DFT results

Formula; Space group; System; Method; Result; measured
Ag; Fm-3m; +3% shear strain between [001] and [110]; DFT-r2SCAN; "density of states within about 0.2 eV of the Fermi level 0.257 states/eV per atom; mean Fermi velocity 14.68 10⁵ m/s; Drude plasma energy (mean over directions) 9.311 eV; resistivity times mean free path, ρλ (mean over directions) 8.569 10⁻¹⁶ Ω m²; shear stress 0.782 GPa"; unstrained Ag (Fm-3m): plasma energy = 9.2 eV (Drude fit with constant interband permittivity)
TiAlN2; P-4m2; -; DFT-PBEsol; "density 3.792 g/cm³; mean distance to the nearest neighbour 1.930 Å; lattice constant a 3.170 Å; lattice constant c 4.482 Å; mean distance from the Ti site to its 4 nearest neighbours 1.964 Å"; -
ZrTa2C3; I4/mmm; -; DFT-r2SCAN; "density of states within about 0.2 eV of the Fermi level 0.287 states/eV per atom; Drude plasma energy (mean over directions) 6.827 eV; Drude plasma energy (in the basal plane) 6.719 eV; Drude plasma energy (along c) 7.037 eV; resistivity times mean free path, ρλ (mean over directions) 9.157 10⁻¹⁶ Ω m²; resistivity times mean free path, ρλ (in the basal plane) 9.380 10⁻¹⁶ Ω m²"; -
cubic magnesium germanide; -; at 4.5 GPa; DFT-PBE; volume 20 Å³/atom; -